- gaseous P(vinyl)⁺, doublet, rearranged, cation of: vinylphosphorus: ωB97X-D3(BJ) shortest P-C distance 1.709 Å